DFT results

Cr2FePd2 [Cmcm] was studied in RPA@PBEsol (remark: doubtful: it includes the strain energy of another functional's geometry), where its formation energy referenced to the I4/mmm phases of Cr₃Pd₂ and Fe₃Pd₂ equals 29.75 meV/atom.